First-principles data

rhombohedral AgAu2Ba4Bi (R3m, No. 160) (R3m order with 75% unlike pairs) was studied in HSE (remark: doubtful: it includes the strain energy of another functional's geometry), where its total-energy difference E − E(ordered R-3m) equals 0.955 meV atom⁻¹.
Within r²SCAN, rhombohedral CdSe4Sn3 (R-3m, No. 166) (R3m order with 25% unlike pairs) is found to have a total-energy difference E − E(ordered R-3m) of 0.347 meV atom⁻¹.